formula, symmetry, method, ρ [g/cm^3], energy above the lowest-energy combination of other phases [meV atom⁻¹], E_coh [eV atom⁻¹], density of states at the Fermi level [per eV per atom]
Ta2V6Fe4Ru12ZnGe7, F-43m, r²SCAN, 10.37, 55, 5.54, 0.56